Calculated properties

Formula	Space group	Method	Remark	Directionally averaged hole effective mass (harmonic mean) [m_0]
ilmenite-type TaLiO3	R-3	revPBE	-	1.937
In2ZnSe4	Aem2	PBE+D3	doubtful	0.263